1. ordered Sr₀.₂₅Ca₀.₇₅Cu (space group P3m1), (11-20) face, 6.2 Å thick layer: HISS theoretical band-gap energy 0.0 eV
2. MoKRbCl₄Br₂ (space group C2): PBEsol+DMFT theoretical band-gap energy 0.0 eV
3. Ca4ZrPd5 (space group P4/mmm), (101) surface, 10.1 Å film: HSE06 theoretical band-gap energy 0.0 eV
4. BaO, (10-10) film, approximately 8 Å thick, with Ca on the outermost Ba sites: HSE06 theoretical band-gap energy 2.8 eV
5. Hg₂Cd₃S₂Te₃ (space group Cm), (010) face, 4.4 Å thick layer: HSE06 theoretical band-gap energy 2.5 eV
6. ordered ZnS₀.₂₅Te₀.₇₅ (space group Cm): LC-ωPBE theoretical band-gap energy 5.9 eV
7. Ga₃RhSc₂ (space group P6₃/mmc), (10-10) face, 13.6 Å thick layer: HSE12s theoretical band-gap energy 0.0 eV
8. Ge8S3Se3Te2 (space group Cm): MS1 theoretical band-gap energy 1.0 eV